plutonium (Pu) (Fddd), (110) surface plane, d_slab = 10.3 Å by DFT-r2SCAN → density of states within about 0.2 eV of the Fermi level 2.219 states/eV per atom
AlGa3La (I4mm) by rMS-RPBEl → density of states within about 0.2 eV of the Fermi level 0.365 states/eV per atom
PdV5 (C2/m), (110) surface plane, d_slab = 11.4 Å by DFT-HSE06 → density of states within about 0.2 eV of the Fermi level 0.583 states/eV per atom
Au2Zn2In (P4/mbm) by HISS+SOC → density of states within about 0.2 eV of the Fermi level 0.207 states/eV per atom